First-principles data

HSE06 run on Sc(NH3)Br3(010) in #2, outermost layer Br, subsurface Br, from the bulk band edges finished: E_vac − E_CBM = 3.60 eV
r²SCAN run on LiCa2InGe2(101) in #62, outermost layer Li, subsurface LiGe, from the bulk band edges finished: E_vac − E_CBM = 2.62 eV